Computed values

Compound; Symmetry; Theory; Remark; Widening of HSE06's gap by G0W0 [eV]
ZnBe2Se3; Cc; derived from G0W0@HSE06; -; 0.86
CsBa2Ga2F11; I4/mmm; derived from G0W0@HSE06; -; 2.80
Cd4TeSeS2; I-42m; derived from G0W0@HSE06; -; 0.45
Li3TbTe3; R-3; derived from G0W0@HSE06; 4f levels left out; 0.79
Ta2O5; C2; derived from G0W0@HSE06; -; 0.46
In2AlN3; Cmc2_1; derived from G0W0@HSE06; -; 0.46
BiInS3; P2_1/m; derived from G0W0@HSE06; -; 0.20